Computed values

MACE-MPA-0 (machine-learned potential) run on ordered Sn0.125Si0.875C (F-43m) finished: bulk elastic modulus = 199 GPa
r2SCAN run on HfC (hafnium carbide) (P6_3/mmc) finished: theoretical energy band gap = 0.00 eV
MS2 run on Li2AlInW4O16 (C2) (remark: doubtful: it includes the strain energy of another functional's geometry) finished: alloy formation enthalpy from the P2 parent compounds LiAlW2O8 and LiInW2O8 = 13.04 meV per atom
r2SCAN+D3(BJ)-ATM run on Mg4S3Te (Pm) finished: theoretical widest DOS gap near the Fermi level EF = 2.672 eV, theoretical energy of the lowest unoccupied state relative to the highest occupied state = 2.672 eV